When a neutral Nb vacancy in NbS2 [P63/mmc] (24-atom cell, Nb-rich) is calculated with PBE+D3(BJ), the ΔEf is 5.86 eV.
We ran PBE+D3(BJ) on the (100) surface of MgSiO3 [C2/m] (18.5 Å film) and found that its theoretical smallest valence-to-conduction band gap at the same k-point is 4.737 eV. Measurements on bulk MgSiO3 (enstatite, Pbca) find a band gap of 8.8 eV (300 K, normal-incidence specular reflectance).
We ran LDA on the (110) surface of MgHf2N3I [P4/mmm] (9.0 Å film) and found that its DOS near EF (about ±0.2 eV) is 0.261 states/eV per atom.
When Nb substituting for W in WMoGe2Si2 [P4mm] (1 in 4) is calculated with AM05 (remark: doubtful: it includes the strain energy of another functional's geometry), the energy of substitution is -0.82 eV.